When the reaction Rh(MeCp)(chd)* → Rh(MeCp)* + chd* on Rh(211) precovered with 7.3 CO per nm² (1.78 nm² cell, chd: 1,3-cyclohexadiene) is calculated with r2SCAN+rVV10//rev-vdW-DF2 (remark: the same calculation in rev-vdW-DF2 missed its lab check on clean surfaces' barriers; the saddle has no imaginary mode on a rigid slab; the layer rearranges into a higher form than its reference, and a lower one may exist; the saddle is mainly another motion than the bond's breaking; the slab's lower magnetic state isn't used), the reaction barrier measured from the adsorbed reactant is 1.54 eV and the ETS relative to the gas-phase reactant is -1.37 eV.
We ran RPBE//rev-vdW-DF2 on AlH2Cl adsorbed on Al-terminated NiAl(100) (remark: the same calculation in rev-vdW-DF2 missed its lab check) and found that its chemisorption or physisorption energy (negative if bound) is -2.20 eV and its reaction energy of formation from solid aluminum, gaseous HCl and gaseous H2 is -2.41 eV.
When polar o-phase ZrO2 (Pca21, No. 29) with S at an anion-site fraction of 1.56% (Zr32O63S cell, zero applied stress, homogeneous P reversal with polar → spacer and spacer → polar layer transformation) is calculated with r2SCAN+rVV10 (remark: this method missed its lab check; the saddle didn't fully converge; real films switch at far lower fields), the intrinsic Ec from the steepest slope of the path (forward) is 10.3 MV/cm and the intrinsic coercive field for backward switching, from the steepest slope of the energy path is 7.9 MV/cm.
We ran r2SCAN+rVV10 with HSE06 band edges on the point defect Cd_Al in Al4Sb3As (space group P-43m) (alloy with an ordered atomic arrangement) (remark: a further charge may be stable; this method missed its lab check) and found that its most positive stable charge state is 0.00 e and its lowest thermodynamically stable charge state is -1 e.
When the point defect Fe_i in MgZnSe2 (space group P-4m2) (ordered alloy, at the chemical-potential limit that minimizes the defect formation energy, μ_Fe = 0 eV referenced to the element) is calculated with r2SCAN+rVV10 with HSE06 band edges (remark: a lower state may be missing; not checked against measurements), the charge-state +2 formation energy (EF at the VB maximum) is -0.62 eV, the charge-state +1 formation energy (EF at the VB maximum) is 0.54 eV, the charge-state 0 formation energy (EF at the VB maximum) is 3.16 eV, the charge-state -1 formation energy (EF at the VB maximum) is 6.67 eV and the formation energy with the Fermi level at midgap is 2.01 eV.
When the reaction Al(CH3CH(CH2)CH3)Cl* → Al(CH3CH(CH2)CH3)* + Cl* on Al/Cu-terminated θ-CuAl2(101) is calculated with optB88-vdW//rev-vdW-DF2 (remark: this method puts whole depositions too far uphill), the reaction energy at infinite separation of the adsorbed species is 0.13 eV.
When interstitial O diffusion along the (101) twin boundary in C54-type TiSi2 (cell setting with a < b < c) is calculated with RPBE (remark: not checked against measurements), the [010] migration barrier is 0.92 eV, the [-101] migration barrier is 0.85 eV, the minimum migration barrier over directions, relative to the bulk value is 0.50 eV and the migration barrier in the easiest direction minus the bulk's, plus the segregation energy is 0.11 eV.
We ran HSE06 on H interstitial near the Al2O3–Ge(001) interface (Al2O3 on the lower Ge(001) face, interface 2, 6.8 Å into the Ge, bonded to 2 Ge for q = +1, to 1 Ge for q = -1) (remark: one site in one model; this method missed its lab check) and found that its Fermi contact coupling of 73Ge at the atom carrying the most spin, charge state 0 is -86.5 MHz.
When H2O(ads) → OH(ads) + H(ads) on Mo(321) at a CO precoverage of 9.0 nm⁻² (surface cell area 1.11 nm²) is calculated with harmonic transition-state theory on r2SCAN+rVV10//rev-vdW-DF2 (remark: the same calculation in rev-vdW-DF2 missed its lab check on clean surfaces' barriers; the layer rearranges into a higher form than its reference, and a lower one may exist; the layer has a lower arrangement that the search missed; the search may have missed a lower arrangement of the layer), the decadic logarithm of the forward rate coefficient in s⁻¹ at 200 °C is 3.2, the decadic logarithm of the forward rate coefficient in s⁻¹ at 300 °C is 5.0 and the decadic logarithm of the forward rate coefficient in s⁻¹ at 400 °C is 6.2.
When Be on C's site next to Sn on C's site in C (space group Fd-3m) (charge +1, spin 1/2, about Cs symmetry, nucleus: C with 4 C at 1.53 to 1.55 Å, 2.36 Å from the atom with the most spin, mean of 2 alike) is calculated with HSE06, the ¹³C hyperfine tensor eigenvalue with the smallest absolute value is 6.17 MHz, the principal ¹³C hyperfine coupling constant of intermediate magnitude is 6.35 MHz, the largest-magnitude principal value of the ¹³C hyperfine tensor is 14.5 MHz and the core-polarization contribution to the ¹³C isotropic hyperfine coupling constant is -2.80 MHz.
We ran r2SCAN+rVV10 on the etch step (*O)SiF3 + FNO(g) → *ONO + SiF4(g) (FNO breaking the last Si-O back bond; once the site has reacted with 2 HF) on α-cristobalite SiO2 cut along the (101) plane and hydroxylated to 4.9 Q³ Si–OH groups per nm² (1.63 nm² surface cell) and found that its new O-N bond length in the product is 1.60 Å.
When the gas-phase reaction Pt(CH2CHCH2)2 + HI → Pt(CH2CHCH2)I + CH3CHCH2 is calculated with ωB97X-D3(BJ), the entropy change of the reaction at 298 K and 1 bar is 53.3 J/(mol K) and the vibrational zero-point term in ΔrH is 10.9 kJ/mol.
When CH2CHCH(a) → C2H2(a) + CH2(a), CoSi2(110), Co/Si termination is calculated with harmonic transition-state theory on optB88-vdW//rev-vdW-DF2 (remark: the same calculation in rev-vdW-DF2 missed its lab check on barriers), the decadic logarithm of the forward rate coefficient in s⁻¹ at 200 °C is 0.0, the decadic logarithm of the forward rate coefficient in s⁻¹ at 300 °C is 2.3, the decadic logarithm of the forward rate coefficient in s⁻¹ at 400 °C is 4.0 and the 300 °C reverse rate constant per site at unit coverages, log10(k/s⁻¹) is 1.7.
We ran harmonic transition-state theory on r2SCAN+rVV10//rev-vdW-DF2 on the reaction Ru(CH2CHCHCH2)(PhEt)* → Ru(cyclo[C(CH2CH2)CHCHCHCHCH])(CH2CHCHCH2)* + H* on Ru(10-15) precovered with 11.8 H per nm² (1.69 nm² cell, PhEt: ethylbenzene) (remark: the same calculation in rev-vdW-DF2 missed its lab check on clean surfaces' barriers; may be too fast, as any rise to the separated fragments isn't counted) and found that its log10 of the reactive sticking probability at 300 °C, assuming no blocking by the layer is 0.0.
We ran PBE0-D3(BJ)/SMD//B3LYP-D4 with no outer waters on the aqueous conversion of [Cu(C4H2O4)(H2O)2]⁻ (T-shaped, singlet, ligand bound by 1 carboxyl O) to [Cu(C4H3O4)(OH)]⁻ (linear, singlet, ligand bound by 1 carboxyl O, protonated at carboxyl O) (balanced by liquid water; ligand, in any protonation state: maleate) (remark: not checked against measurements) and found that its ΔG°(25 °C) is -9.2 kJ/mol.
When O vacancy in the vicinity of the a-Al2O3/a-HfO2 interface (z = 5.5 Å into amorphous HfO2, with z = 0 at interface 1) is calculated with TASK (remark: one site in one model; a metastable level in HSE06; the same calculation in HSE06 missed its lab check), the (+1/0) charge transition level above the a-HfO2 VBM is 3.79 eV.
We ran HSE06 on the point defect Cu_In in ZB indium phosphide (N↑ − N↓ equivalent to 1 μB at q = -1 and 0 μB at q = -2) (remark: such values missed their lab check) and found that its reorganisation energy λ for q = -1, starting at the q = -2 equilibrium geometry is 0.12 eV, its Huang-Rhys parameter for charge state -1, from the relaxed geometry of charge state -2 is 8.1, its effective vibrational quantum ħΩ at charge -1 along the generalized coordinate Q between charge states -1 and -2 is 13 meV, its reorganisation energy λ for q = -2, starting at the q = -1 equilibrium geometry is 0.13 eV, its Huang-Rhys parameter for charge state -2, from the relaxed geometry of charge state -1 is 8.4 and its effective vibrational quantum ħΩ at charge -2 along the generalized coordinate Q between charge states -1 and -2 is 13 meV.
We ran r2SCAN on an O atom (bonded to 4 Zn; 3.11 Å from the defect) at interstitial H (charge +1; as a hydroxyl; nearest metals Zn at 2.5 Å, Zn at 2.5 Å, Ga at 2.7 Å, Zn at 2.9 Å and Zn at 3.3 Å) in amorphous Ga-Zn oxide (Ga:Zn = 1:5) (remark: not checked against measurements; a learned potential made the glass; without the cell's charged background, about 0.2 eV higher per unit of positive charge; with the core hole its sign may differ) and found that its O 1s binding energy shift in the initial-state approximation, relative to the O mean in the pristine film is 0.64 eV and its O 1s binding energy shift in the initial-state approximation, relative to the same atom without the defect is 0.07 eV.
We ran DD-r2SCAN on the point defect H_i in ZnTe (zinc telluride) (space group F-43m) (N↑ − N↓ equivalent to 0 μB at q = +1 and 1 μB at q = 0) (remark: one charge is never the lowest (negative U); from an extrapolated curve; such barriers missed their lab check, and real ones can be far lower) and found that its classical thermal barrier for electron capture from the 1D configuration-coordinate model, starting charge state +1 is 0.01 eV.
When an H on metal at an O vacancy holding one H (charge -1; with two electrons trapped on metals) in amorphous phase of In-Ga-Zn-O with 1:4:1 cation stoichiometry is calculated with LAK on r2SCAN geometries (remark: such values missed their lab check, which had only other elements; a learned potential made the glass; some sites may ionize in a larger cell; some sites include a lasting rearrangement of the glass; most sites are probably less stable than at charge +1), the magnitude of the ²H quadrupole coupling constant C_Q (e²qQ/h), mean of 5 sites bonded to 1 Ga and 1 Zn is 0.071 MHz.
We ran r2SCAN on a-In-Ga-Zn-O (In:Ga:Zn = 1:1:2) containing an Cl_i defect (remark: a learned potential made the glass; not checked against measurements; a lower hop is often missed; one hop doesn't show how mobile it is) and found that its standard deviation over sites of the lowest single-hop barrier for Cl migration, charge -1 is 0.50 eV.
We ran harmonic transition-state theory on r2SCAN+rVV10//rev-vdW-DF2 on the decomposition of surface-bound MoCl5 to surface-bound MoCl4 and Cl on Si-terminated Mo3Si(110) bearing an Cl precoverage of 7.4 per nm² (surface cell area 1.35 nm²) (remark: the same calculation in rev-vdW-DF2 missed its lab check on clean surfaces' barriers; the layer rearranges into a higher form than its reference, and a lower one may exist; may be too fast, as any rise to the separated fragments isn't counted) and found that its decadic logarithm of the forward rate coefficient in s⁻¹ at 200 °C is -3.0, its decadic logarithm of the forward rate coefficient in s⁻¹ at 300 °C is -0.8, its decadic logarithm of the forward rate coefficient in s⁻¹ at 400 °C is 0.8 and its log10 of the reactive sticking probability at 300 °C, assuming no blocking by the layer is -7.8.
We ran ωB97M-V//ωB97X-D3(BJ) on the gas-phase reaction AlH(CH3)F + HF → AlHF2 + CH4 (remark: this method missed its lab check on activation energies) and found that its enthalpy of activation at 298 K (singlet pathway, from separated reactants) is -24.4 kJ/mol.
We ran TASK on r2SCAN geometries on diamond (Fd-3m) with As on 0.781% of the C sites (1.4×10²¹ cm⁻³) (periodic array of neutral dopants, at the undoped r2SCAN lattice, no spin-orbit coupling) (remark: not checked against measurements) and found that its dopant-induced VB edge shift (host-core reference) is -0.006 eV, its spectral weight retained by the valence band edge is 99 %, its arsenic character of the valence band edge is 1.1 %, its doping-induced conduction band edge shift (aligned at the host cores) is -0.130 eV, its CBM spectral weight is 97 % and its projection of the CBM state onto As is 5.5 %.